Relaxed structures from a DFT study of these cases:
- N on O's site with added H near the interface of amorphous HfO2 on amorphous InGa3Zn2O8
- N on O's site near the interface of amorphous HfO2 on amorphous InGa3Zn2O8

They can include metastable forms and reference structures, such as a clean host or a free molecule. Learned potentials proposed many of the starting structures, and made any amorphous part.

A periodic cell (Ga30HHf40In10NO159Zn20, charge +3, net moment 1 μB), relaxed in r2SCAN:
261
Lattice="11 0 0 0 11 0 0 0 25.96" pbc="T T T"
Ga 0.897 4.822 0.198
O 0.614 1.256 0.388
Ga 1.846 9.287 0.563
O 4.545 5.689 0.696
O 0.667 7.894 0.724
O 4.336 10.946 0.669
O 10.263 5.783 0.927
O 3.509 8.418 0.908
Zn 4.782 1.861 0.986
In 9.742 2.392 1.106
O 7.663 9.913 1.333
Zn 7.27 0.812 1.724
O 1.843 5.458 1.698
O 7.227 5.837 1.659
Zn 7.115 7.925 1.806
In 9.766 9.811 1.857
O 1.011 10.278 1.929
Ga 1.403 1.236 2.128
O 6.229 2.589 2.136
Zn 5.75 4.547 2.051
Ga 4.536 9.736 2.108
O 3.159 1.975 2.156
Ga 0.508 6.74 2.264
O 9.109 7.773 2.312
O 0.597 2.978 2.383
In 3.472 6.738 2.445
O 9.318 0.828 2.497
Ga 8.915 5.546 2.515
O 8.905 3.672 2.562
Zn 2.653 3.792 2.679
O 5.259 8.033 2.849
O 5.779 0.028 3.014
O 1.706 7.819 3.156
O 4.269 4.883 3.343
O 10.592 5.751 3.549
O 3.343 10.119 3.46
Zn 7.561 2.814 3.623
Zn 4.05 0.964 3.682
Ga 1.505 9.623 3.732
Ga 0.195 4.032 3.874
O 1.181 0.71 4.046
O 10.309 9.624 4.03
O 8.151 6.043 4.24
In 10.094 0.787 4.51
O 1.93 4.233 4.549
In 9.07 7.92 4.474
Ga 6.762 10.626 4.496
Ga 5.459 7.848 4.701
O 7.111 8.858 4.701
O 3.494 6.884 4.872
O 8.035 0.954 4.96
O 10.277 2.945 5.042
O 6.638 3.53 5.099
Ga 3.494 5.029 5.113
O 3.696 1.923 5.248
Ga 7.222 5.178 5.523
O 1.645 9.317 5.603
O 5.903 6.418 5.735
O 5.899 0.228 6.013
In 1.913 1.216 5.995
Zn 5.114 2.814 6.101
Ga 2.775 8.01 6.119
O 4.586 8.69 6.342
O 9.742 7.878 6.445
O 10.84 0.331 6.555
Zn 10.993 9.323 6.618
Ga 7.487 1.091 6.787
Ga 10.485 3.384 6.804
O 4.111 4.456 6.774
Ga 4.752 10.372 7.13
O 7.954 5.191 7.245
O 1.103 2.646 7.313
O 10.547 5.121 7.345
O 3.054 0.036 7.41
Zn 5.717 7.307 7.394
O 6.325 2.312 7.589
O 9.126 2.296 7.575
Ga 9.138 6.597 7.603
O 2.046 7.434 7.714
O 8.341 10.757 7.834
Ga 9.975 0.615 8.227
Zn 0.941 5.905 8.278
O 7.423 7.649 8.283
In 7.737 3.594 8.628
Ga 4.372 4.727 8.595
O 0.348 9.849 8.653
O 5.78 10.379 8.651
O 4.57 6.662 8.838
Ga 7.456 9.428 8.886
Ga 2.176 10.319 8.861
Zn 1.888 2.755 8.967
Zn 5.496 1.558 9.202
O 10.186 6.923 9.209
O 3.851 3.029 9.284
Ga 2.863 7.401 9.445
O 6.08 4.653 9.543
O 2.37 5.527 9.645
O 3.451 9.18 9.568
O 1.905 0.774 9.918
Ga 10.697 8.69 9.99
O 9.927 1.062 10.079
O 7.216 2.036 10.099
In 6.339 6.667 10.18
O 8.943 9.354 10.184
O 8.943 4.139 10.382
O 6.424 8.84 10.538
O 1.314 7.889 10.595
Ga 9.55 5.884 10.655
Ga 4.854 9.899 10.66
O 4.804 0.729 10.76
O 1.327 3.158 10.777
H 4.085 3.979 10.777
Ga 8.31 0.871 11.026
Zn 0.48 0.395 11.126
In 3.187 1.869 11.224
O 8.146 6.839 11.242
Ga 1.866 4.898 11.389
Zn 7.372 3.451 11.495
O 10.994 5.284 11.608
O 3.709 4.052 11.691
Ga 7.953 8.788 11.732
O 5.025 6.765 11.836
In 10.348 3.09 11.861
O 0.083 9.659 11.916
O 7.716 10.653 12.27
O 4.427 9.431 12.387
O 8.374 2.049 12.524
Ga 1.115 8.083 12.474
Ga 4.737 5.247 12.698
O 0.091 1.368 12.812
N 6.408 4.345 12.848
O 2.111 6.325 12.797
O 2.87 0.989 13.024
Zn 5.608 8.16 13.187
O 1.367 3.766 13.342
O 10.551 7.396 13.282
O 7.517 8.261 13.431
Zn 10.445 10.524 13.515
O 9.673 4.142 13.622
Hf 0.195 5.507 13.747
Zn 3.367 10.215 13.687
Hf 7.503 0.808 14.112
O 6.838 4.426 14.107
O 2.012 8.635 14.081
Hf 1.617 1.992 14.178
O 4.178 5.237 14.451
Zn 8.898 7.558 14.496
Hf 3.054 7.013 14.811
O 9.04 10.748 14.826
O 5.839 1.992 14.867
O 4.896 7.897 14.994
O 0.658 0.054 15.052
O 6.193 10.526 15.197
O 8.588 2.164 15.348
O 9.77 5.95 15.306
O 3.326 2.509 15.4
Hf 8.662 4.169 15.386
O 1.454 5.776 15.382
Hf 5.147 3.787 15.477
O 3.194 10.57 15.573
O 0.682 2.434 15.989
Hf 4.737 0.677 16.238
Hf 10.111 1.046 16.166
O 7.879 7.734 16.271
Hf 1.418 9.549 16.297
Hf 6.175 8.854 16.373
O 6.914 4.618 16.491
O 2.689 7.85 16.619
O 10.874 7.967 16.675
Hf 0.138 5.946 16.914
O 9.893 4.241 17.042
Hf 2.297 2.956 17.215
O 4.379 3.887 17.295
O 10.429 10.401 17.35
O 6.104 1.339 17.645
O 4.936 9.928 17.648
O 5.429 7.38 17.716
Hf 9.176 8.599 17.736
O 3.589 1.531 17.878
O 1.645 4.716 17.925
O 7.575 9.824 17.867
O 9.595 1.715 18.007
Hf 6.782 5.978 17.984
O 2.175 10.056 18.008
Hf 3.561 8.234 18.465
O 1.21 1.975 18.652
O 8.376 6.91 18.744
Hf 5.309 2.831 18.891
Hf 10.416 3.442 18.918
O 10.766 5.859 18.926
O 1.648 7.706 19.184
Hf 6.551 0.066 19.297
Hf 10.127 0.217 19.333
O 6.005 4.831 19.321
Hf 2.769 0.477 19.447
O 3.713 6.376 19.523
O 10.115 8.953 19.486
O 8.834 4.331 19.83
O 7.004 2.172 19.868
Hf 1.718 5.746 19.87
O 4.759 0.982 20.04
O 3.476 9.522 20.112
O 0.88 10.857 20.291
O 8.376 10.889 20.255
O 4.168 3.426 20.435
O 10.011 1.979 20.494
O 0.712 3.972 20.456
Hf 9.464 6.224 20.473
Hf 0.889 8.836 20.682
O 6.23 9.708 20.907
Hf 4.649 5.317 21.134
O 2.473 1.607 21.203
O 0.306 6.821 21.297
Hf 7.782 3.284 21.369
O 8.245 7.572 21.38
Hf 0.652 2.241 21.604
O 2.617 5.628 21.7
O 6.587 4.867 21.845
O 5.316 7.148 21.933
Hf 4.471 9.065 21.897
Hf 8.157 9.553 21.851
O 10.31 9.496 21.992
Hf 4.295 2.032 22.085
O 2.336 8.441 22.141
O 9.034 5.217 22.229
O 6.308 2.178 22.52
O 4.322 10.97 22.554
O 4.234 3.999 22.891
Hf 7.197 6.577 22.88
O 8.768 2.683 23.046
Hf 1.673 6.755 23.106
O 0.525 3.421 23.193
O 0.488 0.886 23.265
O 7.188 8.623 23.458
O 8.691 10.672 23.539
Hf 10.697 10.137 23.836
Hf 9.676 4.314 23.95
O 0.334 8.178 23.962
O 4.329 8.893 24.028
O 3.222 1.698 24.057
Hf 7.155 2.128 24.441
O 5.844 5.915 24.424
O 3.149 6.339 24.388
O 0.345 5.747 24.492
O 8.617 6.362 24.503
Hf 3.95 10.828 24.586
O 6.102 0.255 24.693
Hf 1.308 2.144 24.711
Hf 4.169 4.436 24.813
O 1.948 10.249 24.971
O 8.068 3.843 25.145
Hf 7.503 9.893 25.167
O 5.447 2.958 25.393
Hf 10.21 7.307 25.394
Hf 4.681 7.416 25.363
O 2.365 3.793 25.505
O 10.719 3.448 25.564
O 9.617 9.334 25.562
Zn 7.259 5.466 25.763
O 8.246 1.188 25.91
O 6.39 8.259 25.935

A periodic cell (Ga30HHf40In10NO159Zn20, charge +3, net moment 1 μB), relaxed in r2SCAN:
261
Lattice="11 0 0 0 11 0 0 0 25.96" pbc="T T T"
Ga 0.899 4.827 0.211
O 0.629 1.272 0.39
Ga 1.852 9.296 0.569
O 4.551 5.697 0.694
O 0.672 7.902 0.725
O 4.335 10.953 0.668
O 10.27 5.787 0.926
O 3.514 8.428 0.916
Zn 4.787 1.867 0.997
In 9.753 2.4 1.119
O 7.669 9.924 1.331
Zn 7.281 0.824 1.731
O 1.854 5.467 1.703
O 7.228 5.846 1.665
Zn 7.118 7.935 1.818
In 9.772 9.813 1.862
O 1.018 10.291 1.927
Ga 1.414 1.248 2.136
O 6.237 2.591 2.136
Zn 5.763 4.551 2.078
Ga 4.537 9.747 2.118
O 3.169 1.985 2.169
Ga 0.518 6.746 2.267
O 9.113 7.773 2.309
O 0.603 2.991 2.388
O 9.326 0.831 2.496
Ga 8.917 5.546 2.524
In 3.48 6.742 2.474
O 8.892 3.674 2.561
Zn 2.671 3.801 2.704
O 5.264 8.043 2.859
O 5.785 0.032 3.014
O 1.711 7.831 3.154
O 4.281 4.885 3.358
O 10.6 5.754 3.548
O 3.344 10.139 3.464
Zn 7.562 2.809 3.643
Zn 4.069 0.98 3.704
Ga 1.506 9.633 3.734
Ga 0.212 4.04 3.89
O 1.186 0.718 4.048
O 10.321 9.623 4.018
O 8.163 6.04 4.247
In 10.1 0.785 4.516
In 9.092 7.914 4.48
Ga 6.771 10.621 4.493
O 1.944 4.247 4.564
Ga 5.483 7.849 4.714
O 7.134 8.853 4.684
O 3.5 6.881 4.862
O 8.037 0.956 4.953
O 10.274 2.946 5.035
O 6.619 3.529 5.105
Ga 3.515 5.029 5.157
O 3.708 1.939 5.266
Ga 7.232 5.166 5.527
O 1.655 9.317 5.599
O 5.91 6.404 5.728
O 5.909 0.2 6.013
In 1.931 1.2 6.002
Ga 2.792 8.014 6.11
Zn 5.091 2.856 6.17
O 4.606 8.665 6.352
O 10.841 0.304 6.546
O 9.757 7.873 6.453
Zn 0.023 9.302 6.647
Ga 7.486 1.079 6.784
Ga 10.478 3.373 6.803
O 4.108 4.496 6.84
Ga 4.77 10.346 7.137
O 7.961 5.178 7.248
O 1.083 2.609 7.31
O 10.551 5.116 7.318
O 3.068 0.007 7.403
Zn 5.698 7.214 7.42
O 6.335 2.293 7.59
O 9.122 2.286 7.568
Ga 9.137 6.593 7.611
O 2.064 7.428 7.699
O 8.342 10.74 7.83
Ga 9.976 0.608 8.201
Zn 0.973 5.875 8.219
O 7.425 7.619 8.28
In 7.726 3.588 8.633
Ga 4.281 4.657 8.748
O 0.399 9.839 8.664
O 5.793 10.367 8.662
O 4.584 6.638 8.898
Ga 7.46 9.396 8.879
Ga 2.219 10.321 8.886
Zn 1.853 2.639 8.981
Zn 5.513 1.512 9.2
O 3.827 2.879 9.183
O 10.201 6.907 9.207
Ga 2.881 7.386 9.427
O 6.073 4.606 9.583
O 2.403 5.469 9.569
O 3.48 9.165 9.575
O 2.027 0.759 9.984
O 9.977 1.024 10.048
Ga 10.729 8.675 9.984
O 7.25 2.011 10.086
In 6.337 6.615 10.218
O 8.958 9.325 10.169
O 8.95 4.13 10.396
O 6.427 8.802 10.547
O 1.347 7.832 10.582
O 1.241 3.135 10.749
Ga 9.579 5.864 10.654
Ga 4.87 9.892 10.677
O 4.894 0.718 10.826
Ga 8.36 0.848 10.974
Zn 0.545 0.404 11.097
In 3.347 2.024 11.198
Ga 1.899 4.847 11.325
O 8.168 6.813 11.261
Zn 7.382 3.428 11.493
O 0.045 5.308 11.613
Ga 7.967 8.737 11.71
O 3.545 4.054 11.765
In 10.378 3.073 11.888
O 5.078 6.689 11.912
O 0.131 9.637 11.861
O 7.756 10.624 12.224
O 4.414 9.397 12.396
O 8.442 2.001 12.495
Ga 1.136 8.056 12.46
Ga 4.655 5.126 12.653
O 0.164 1.31 12.804
N 6.344 4.226 12.867
O 2.102 6.347 12.857
O 3.097 1.144 13.08
Zn 5.604 8.105 13.181
O 10.548 7.418 13.286
O 1.243 3.716 13.425
O 7.514 8.301 13.444
Zn 10.527 10.469 13.486
O 9.6 4.178 13.584
Zn 3.35 10.246 13.648
Hf 0.186 5.508 13.738
H 4.907 1.739 13.929
Hf 7.579 0.687 14.022
O 6.78 4.335 14.127
O 1.993 8.68 14.083
Hf 1.637 1.951 14.177
O 4.193 5.277 14.498
Zn 8.904 7.564 14.477
O 5.635 1.938 14.562
Hf 3.029 7.033 14.792
O 9.088 10.697 14.782
O 4.881 7.934 15.001
O 0.649 0.06 15.052
O 6.215 10.577 15.223
O 8.514 2.127 15.31
O 9.737 5.945 15.3
O 3.328 2.561 15.437
Hf 8.628 4.157 15.354
O 1.432 5.803 15.394
Hf 5.074 3.842 15.507
O 3.146 10.608 15.55
O 0.681 2.411 15.999
Hf 10.091 1.06 16.151
Hf 4.691 0.597 16.326
O 7.873 7.742 16.271
Hf 6.178 8.845 16.338
Hf 1.388 9.552 16.302
O 6.883 4.629 16.49
O 2.674 7.875 16.615
O 10.847 7.975 16.678
Hf 0.097 5.947 16.902
O 9.864 4.227 17.022
Hf 2.263 2.96 17.231
O 4.338 3.952 17.326
O 10.422 10.417 17.333
O 6.096 1.425 17.588
O 4.912 9.955 17.603
O 5.431 7.417 17.724
Hf 9.159 8.62 17.744
O 3.574 1.551 17.899
O 1.593 4.708 17.931
O 7.56 9.853 17.868
O 9.579 1.723 17.992
Hf 6.775 5.999 17.982
O 2.167 10.076 18.006
Hf 3.535 8.23 18.466
O 1.181 1.963 18.667
O 8.363 6.932 18.748
Hf 5.303 2.869 18.891
Hf 10.399 3.457 18.912
O 10.743 5.877 18.92
O 1.634 7.723 19.191
Hf 6.582 0.116 19.312
Hf 10.15 0.239 19.323
O 5.999 4.858 19.323
Hf 2.771 0.478 19.468
O 3.691 6.375 19.508
O 10.111 8.988 19.481
O 8.819 4.344 19.823
O 7.007 2.196 19.856
Hf 1.696 5.758 19.871
O 4.773 0.999 20.024
O 3.505 9.533 20.096
O 0.887 10.863 20.311
O 8.396 10.918 20.258
O 4.171 3.441 20.445
O 10.008 1.996 20.487
O 0.696 3.988 20.454
Hf 9.451 6.231 20.476
Hf 0.869 8.842 20.7
O 6.245 9.752 20.899
Hf 4.637 5.335 21.142
O 2.478 1.629 21.201
O 0.293 6.829 21.297
Hf 7.779 3.305 21.379
O 8.246 7.588 21.382
Hf 0.648 2.254 21.603
O 2.606 5.642 21.697
O 6.578 4.885 21.847
O 5.316 7.169 21.918
Hf 4.48 9.084 21.895
Hf 8.163 9.572 21.855
O 10.308 9.5 22.002
Hf 4.294 2.055 22.1
O 2.34 8.453 22.13
O 9.023 5.219 22.226
O 6.309 2.194 22.515
O 4.322 10.987 22.549
O 4.231 4.02 22.899
Hf 7.194 6.593 22.886
O 8.769 2.694 23.047
Hf 1.678 6.768 23.116
O 0.522 3.433 23.189
O 0.489 0.897 23.263
O 7.182 8.641 23.451
O 8.696 10.684 23.543
Hf 10.704 10.148 23.848
Hf 9.676 4.328 23.956
O 0.341 8.188 23.964
O 4.333 8.905 24.025
O 3.223 1.709 24.054
Hf 7.157 2.14 24.447
O 5.845 5.935 24.422
O 3.153 6.357 24.389
O 0.347 5.756 24.491
O 8.621 6.377 24.5
Hf 3.95 10.838 24.589
O 6.104 0.265 24.69
Hf 1.309 2.159 24.711
Hf 4.174 4.452 24.83
O 1.948 10.254 24.97
O 8.061 3.862 25.139
Hf 7.506 9.907 25.172
O 5.446 2.965 25.392
Hf 10.216 7.314 25.401
Hf 4.682 7.432 25.376
O 2.365 3.806 25.502
O 10.716 3.456 25.563
O 9.623 9.343 25.562
Zn 7.256 5.484 25.768
O 8.25 1.201 25.907
O 6.397 8.268 25.935

A periodic cell (Ga30HHf40In10NO159Zn20), relaxed in r2SCAN:
261
Lattice="11 0 0 0 11 0 0 0 25.96" pbc="T T T"
O 6.324 8.361 0.012
Ga 0.886 4.833 0.21
O 0.648 1.319 0.371
Ga 1.837 9.33 0.555
O 4.536 5.728 0.729
O 4.293 10.977 0.653
O 0.604 7.988 0.794
O 3.482 8.446 0.91
Zn 4.779 1.877 0.999
O 10.29 5.81 0.96
In 9.743 2.438 1.102
O 7.705 9.946 1.339
Zn 7.294 0.847 1.722
O 1.855 5.49 1.695
O 7.205 5.854 1.717
Zn 7.106 7.956 1.802
In 9.795 9.818 1.841
O 1.041 10.345 1.922
Ga 1.412 1.287 2.127
O 6.246 2.611 2.132
Zn 5.738 4.562 2.1
Ga 4.527 9.764 2.088
O 3.169 2.014 2.175
Ga 0.526 6.757 2.282
O 9.076 7.772 2.328
O 0.596 3.026 2.388
O 9.351 0.861 2.474
In 3.483 6.757 2.472
O 8.916 3.707 2.587
Ga 8.914 5.592 2.551
Zn 2.646 3.825 2.708
O 5.255 8.067 2.854
O 5.78 0.055 2.974
O 1.719 7.856 3.158
O 4.259 4.885 3.37
O 3.358 10.151 3.461
Zn 7.564 2.84 3.64
O 10.608 5.78 3.574
Zn 4.044 0.99 3.717
Ga 1.514 9.672 3.723
Ga 0.182 4.052 3.914
O 10.314 9.649 3.981
O 1.203 0.755 4.052
O 8.181 6.059 4.294
In 10.113 0.802 4.512
In 9.086 7.951 4.491
Ga 6.767 10.662 4.459
O 1.922 4.251 4.572
Ga 5.486 7.883 4.705
O 7.13 8.896 4.671
O 8.039 0.995 4.924
O 3.481 6.878 4.854
O 10.323 2.933 5.09
O 6.6 3.579 5.076
Ga 3.492 5.033 5.16
O 3.692 1.98 5.262
Ga 7.232 5.191 5.569
O 1.629 9.338 5.57
O 5.905 6.439 5.722
O 5.88 0.267 5.946
In 1.899 1.305 6.039
Ga 2.763 8.033 6.071
Zn 5.094 2.883 6.16
O 4.577 8.703 6.289
O 10.837 0.346 6.54
O 9.745 7.918 6.455
Zn 0.042 9.327 6.682
Ga 7.497 1.112 6.767
O 4.088 4.504 6.831
Ga 10.515 3.366 6.88
Ga 4.729 10.393 7.059
O 10.527 5.157 7.202
O 7.94 5.187 7.291
O 3.035 0.043 7.385
Zn 5.637 7.252 7.41
O 1.118 2.632 7.454
O 6.35 2.326 7.556
O 9.12 2.316 7.614
Ga 9.111 6.621 7.602
O 1.998 7.484 7.645
O 8.352 10.758 7.773
Zn 0.927 5.885 8.14
Ga 9.98 0.618 8.229
O 7.39 7.663 8.217
O 5.798 10.401 8.532
O 0.366 9.874 8.648
In 7.694 3.603 8.727
Ga 4.223 4.692 8.744
Ga 7.434 9.437 8.83
O 4.51 6.685 8.866
Ga 2.199 10.391 8.912
Zn 5.501 1.45 9.1
Zn 1.95 2.535 9.205
O 10.159 6.915 9.189
O 3.898 2.912 9.28
Ga 2.803 7.42 9.383
O 6.018 4.688 9.499
O 2.312 5.502 9.455
O 3.464 9.184 9.514
Ga 10.691 8.721 9.99
O 2.034 0.761 10.054
O 9.933 0.986 10.07
O 7.166 2.043 10.1
In 6.329 6.662 10.148
O 8.906 9.365 10.135
O 8.773 4.196 10.55
O 6.377 8.848 10.469
O 0.801 3.308 10.561
O 1.327 7.9 10.558
O 4.885 0.654 10.717
Ga 9.51 5.897 10.669
Ga 4.8 9.857 10.687
Ga 8.302 0.906 10.967
Zn 0.56 0.508 11.156
Ga 1.669 4.852 11.177
O 8.127 6.908 11.207
In 4.218 2.392 11.519
O 3.34 4.297 11.624
Zn 7.249 3.474 11.732
O 10.981 5.553 11.67
Ga 7.895 8.814 11.678
O 0.068 9.649 11.822
O 5.169 6.709 11.877
In 10.299 3.099 12.025
O 7.575 10.704 12.178
O 4.387 9.389 12.404
O 8.482 2.014 12.499
Ga 4.73 5.099 12.494
Ga 1.117 8.127 12.478
N 5.696 3.517 12.827
O 0.24 1.272 12.918
O 2.047 6.505 12.874
O 3.306 1.322 13.111
Zn 5.629 8.099 13.182
O 1.169 3.813 13.282
O 7.53 8.326 13.401
O 10.564 7.542 13.467
Zn 10.424 10.428 13.455
Zn 3.374 10.349 13.616
O 9.572 4.294 13.654
Hf 0.176 5.602 13.814
Hf 7.419 0.744 14.017
H 4.704 1.609 14.094
Hf 1.77 2.155 14.093
O 2.065 8.775 14.092
O 4.255 5.399 14.321
Zn 8.95 7.648 14.515
Hf 3.075 7.003 14.663
O 8.874 10.679 14.667
O 5.412 1.751 14.793
O 4.857 7.993 14.957
Hf 5.191 3.855 15.112
O 0.251 10.541 15.181
O 8.437 2.123 15.277
O 1.586 5.732 15.305
O 6.185 10.496 15.299
O 6.971 4.887 15.419
O 3 10.894 15.446
O 3.095 3.057 15.468
Hf 8.801 4.172 15.574
O 9.982 5.901 15.576
O 0.652 1.964 15.78
Hf 9.935 0.863 16.078
O 8.001 7.831 16.173
Hf 1.494 9.435 16.183
Hf 4.671 0.448 16.433
Hf 6.189 8.694 16.357
O 2.636 7.676 16.604
O 10.92 8.075 16.791
O 10.98 4.033 16.981
Hf 0.577 6.135 17.01
O 5.333 3.925 17.126
Hf 1.86 3.007 17.166
O 4.737 9.725 17.509
O 9.931 10.407 17.538
O 8.403 4.321 17.569
O 5.446 7.166 17.572
O 6.064 1.169 17.715
O 3.512 1.761 17.839
Hf 6.765 5.565 17.83
Hf 9.073 8.485 17.827
O 9.54 1.856 17.857
O 2.12 10.101 17.919
O 2.143 4.861 17.992
O 7.328 9.583 18.028
Hf 3.616 8.06 18.424
O 1.051 1.749 18.63
O 8.162 6.812 18.711
Hf 5.28 2.788 18.842
Hf 10.025 3.661 18.799
O 10.715 5.765 18.867
O 1.652 7.559 19.063
Hf 10.171 0.482 19.238
Hf 6.576 0.011 19.372
Hf 2.676 0.48 19.359
O 6.057 4.737 19.456
O 3.816 6.413 19.647
O 10.085 8.395 19.601
O 6.971 2.103 19.86
Hf 1.761 5.64 19.904
O 4.672 0.924 20
O 3.456 9.423 20.03
O 8.79 4.503 20.153
O 0.808 10.737 20.206
O 8.476 10.817 20.176
O 0.703 3.921 20.278
O 4.169 3.413 20.438
Hf 9.426 6.442 20.429
O 9.853 2.114 20.466
Hf 0.88 8.737 20.578
O 6.228 9.785 21.016
O 2.363 1.607 21.152
Hf 4.722 5.303 21.177
Hf 7.673 3.268 21.338
O 0.373 6.745 21.296
O 8.086 7.662 21.354
Hf 0.562 2.347 21.522
O 2.648 5.566 21.732
Hf 4.411 9.036 21.855
Hf 8.18 9.602 21.867
Hf 4.216 2.004 22.028
O 6.619 4.878 21.991
O 5.316 7.168 21.997
O 10.316 9.444 21.989
O 2.313 8.41 22.103
O 9.099 5.59 22.408
O 6.236 2.134 22.52
O 4.222 10.95 22.518
O 4.237 3.967 22.91
Hf 7.249 6.636 22.942
O 8.711 2.791 23.002
O 0.475 3.495 23.132
Hf 1.652 6.738 23.079
O 0.443 0.939 23.229
O 7.272 8.667 23.532
O 8.722 10.742 23.533
Hf 10.726 10.151 23.798
Hf 9.642 4.396 23.928
O 3.179 1.7 24.028
O 0.359 8.183 23.978
O 4.302 8.906 24.013
Hf 7.111 2.174 24.425
O 3.133 6.35 24.395
O 0.335 5.774 24.52
O 5.825 5.949 24.469
Hf 3.934 10.842 24.556
O 6.083 0.277 24.679
Hf 1.275 2.182 24.66
O 8.552 6.456 24.69
Hf 4.157 4.469 24.803
O 1.919 10.262 24.943
O 8.038 3.883 25.131
Hf 7.524 9.951 25.175
O 5.425 2.978 25.404
Hf 10.221 7.339 25.411
Hf 4.662 7.444 25.364
O 10.691 3.482 25.539
O 2.345 3.817 25.479
O 9.641 9.39 25.546
Zn 7.217 5.469 25.823
O 8.218 1.233 25.893
